DFT results

formula	case	method	intrinsic atomic orbital charge on W [e]	intrinsic atomic orbital charge on the acetate ligand [e]	intrinsic atomic orbital charge on the hydroxide ligand [e]	mean intrinsic atomic orbital charge per oxo ligand [e]	mean intrinsic atomic orbital charge per water ligand [e]	intrinsic atomic orbital charge on the most positive H [e]
[WO2(C2H3O2)(OH)(H2O)2] in water	distorted octahedral, singlet, ligand bound by 1 carboxyl O; ligand, in any protonation state: acetate	ωB97M-V/SMD//B3LYP-D4 with no outer waters	2.05	-0.49	-0.39	-0.70	0.11	0.438